With DFT (PBEsol), we obtain for the neutral point defect V_Zr (site 1 of 2) in Zr₆C₅O (space group C2/m) (36-atom supercell) a near-Fermi-level density of states (DOS, window half-width ≈ 0.4 eV) of 0.227 states/eV per atom.
Calculations on CsRbK2Pt2Te4 (space group C2) with HSE06 hybrid DFT yield a formation enthalpy of -0.96 eV atom⁻¹.
With r2SCAN+D3(BJ)-ATM+SOC, we obtain for the MgZr₂Sn(100) surface (space group I4/mmm) (film thickness 8.6 Å) a near-Fermi-level density of states (DOS, window half-width ≈ 0.2 eV) of 0.852 states/eV per atom.
Calculations on the YNi₂CuGa₄(112̄0) surface (space group R3̄m) (film thickness 4.1 Å) with DFT-LDA (remark: doubtful: it includes the strain energy of another functional's geometry) yield a γ_surf of 1.50 J m-2.
Calculations on the (100) surface of Hg2SeTe (space group Pmn21) (13.4 Å film) with HSE12s yield a calculated smallest valence-to-conduction band gap at the same k-point of 1.032 eV.
With evGW0@r2SCAN, we obtain for RbSe (space group P31m) a calculated maximum gap around the Fermi energy of 3.148 eV and a calculated energy gap between occupied and unoccupied states of 3.148 eV.
Calculations on a 2D form of SnGeSe₃ (space group P2₁/c) (1-layer-thick film) with HISS yield a calculated smallest valence-to-conduction band gap at the same k-point of 2.495 eV and a hole eff. mass (directional harmonic avg.) of 1.993 mₑ.
Calculations on the point defect Zr_In (6-fold site) in Pt₂In₃ (space group P3̄m1) (substitution level 1/18) with r2SCAN meta-GGA yield a near-Fermi-level density of states (DOS, window half-width ≈ 0.4 eV) of 0.268 states/eV per atom.
Calculations on the (100) surface of Ba4BiI5 (space group Immm) (10.3 Å film) with r2SCAN meta-GGA yield a γ_surf of 0.36 J m-2.
With DFT (PBEsol), we obtain for the neutral point defect V_Cu in CaCu₄In₈ (space group C2/m) (26-atom supercell, referenced to the pure elements) an E_f of -0.09 eV.
With r2SCAN meta-GGA, we obtain for SrCaSi4 (space group I-4m2) a unit-cell edge length a of 4.358 Å and a length of lattice vector c of 13.66 Å.
With DFT-LDA, we obtain for a neutral Pt-on-Te antisite (site 1 of 2) in Pt5Se6Te4 (space group P-1) (30-atom cell) a near-Fermi-level density of states (DOS, window half-width ≈ 0.4 eV) of 0.296 states/eV per atom.